First-principles data

Formula & Space group & System & Method & Remark & Isotropic part of the zinc-67 hyperfine coupling [MHz] & Axial hyperfine parameter b(⁶⁷Zn) (where A∥ = a + 2b) [MHz] \\
\hline
wurtzite ZnO & P63mc & Mn on Zn's site, charge +1, spin 2, about Cs symmetry, nucleus: Zn with 4 O at 1.95 to 2.02 Å, 3.26 Å from the atom with the most spin, mean of 2 alike & r²SCAN on HSE06 geometries & the isotropic part lacks core polarization & 2.50 & 0.21 \\
InGaZnO$_{4}$ (indium gallium zinc oxide) & P2/m, No. 10 & $\mathrm{Vac_{O}}$-$\mathrm{Vac_{Zn}}$ complex, Ga and Zn ordered in rows, charge +1, spin 1/2, on the O site with 2 Ga and 2 Zn at a mean 1.99 Å, about C1 symmetry, nucleus: Zn with 4 O at 1.96 to 2.03 Å, 4.41 Å from the atom with the most spin & DD-PBE0 on HSE06 geometries & the isotropic part lacks core polarization & -2.73 & 0.38 \\